Calculated properties

With r2SCAN with HSE06 band edges, we obtain for an Ag/3C-SiC(110) Schottky junction (remark: this method failed its lab check) an electron injection barrier of 0.70 eV and a hole injection barrier of 1.52 eV. Experimentally, Ag on SiC (3C) has a Schottky barrier for electrons of 0.4 eV (n-type, as-deposited contact). Experimentally, Ag on SiC (6H) has a Schottky barrier for holes of 1.15 eV (p-type, photoresponse).

With r2SCAN+rVV10 with HSE06 band edges, we obtain for a Ta(110)/HfO2(100) (polar orthorhombic hafnia type) stack an electron injection barrier of 1.75 eV.

With r2SCAN with HSE06 band edges, we obtain for a C49-TiSi2/Si(110) Schottky junction, with Au segregated at the interface (remark: this method failed its lab check) an electron injection barrier of 0.71 eV and a hole injection barrier of 0.41 eV.

Calculations on a tetragonal Nb3B2(100) contact on rhombohedral BaNiF6(11-20) with r2SCAN+rVV10 with HSE06 band edges (remark: this method failed a lab check: a barrier's change between two metals on one substrate) yield an electron injection barrier of 0.48 eV and a hole injection barrier of 3.50 eV.

With r2SCAN with hybrid band edges, we obtain for amorphous Sc0.6Si0.4O1.03N0.44 on GaN (remark: a learned potential made the glass; this method failed a lab check: barrier for electrons) a conduction band lineup (insulator measured from the semiconductor) of 2.226 eV.

With r2SCAN+rVV10 with HSE06 band edges, we obtain for a Ru(10-11) contact to 1L PtSe2 (remark: this method failed a lab check: a barrier's change between two contacts, against spectra) an electron injection barrier of 1.202 eV and a hole injection barrier of 0.539 eV.

With r2SCAN+rVV10 with HSE06 band edges, we obtain for Pnma MoGe2(100) on P63mc CdS(10-10) (remark: this method failed a lab check: a barrier's change between two metals on one substrate) an electron injection barrier of 0.19 eV and a hole injection barrier of 2.00 eV.

Calculations on TiN on Si(001) with r2SCAN with HSE06 band edges (remark: this method failed its lab check) yield an electron injection barrier of 0.63 eV and a hole injection barrier of 0.49 eV. In experiments on TiN on Si, the Schottky barrier for electrons is 0.488 eV (n-type) and the Schottky barrier for holes is 0.57 eV ((111) face, p-type, I-V).